Calculated properties

bare TiN(100), reaction Ru(tmm)(CO)3 → Ru(tmm)(CO)2* + CO* (Ru(tmm)(CO)3 = tricarbonyl(trimethylenemethane)ruthenium) at a full inhibitor layer of octylphosphonic acid (bound by OctPO3H2 → PC8H18O3* + ½ H2; 5.0 per nm²), less one molecule per cell,, 1.78 nm² cell, gas at 10 Pa; transition-state theory on optB88-vdW//r²SCAN+rVV10 (remark: not checked against measurements; from a constrained structure, not a true saddle; with estimated vibrations); log10 of the reaction probability per surface collision at 250 °C: -34.2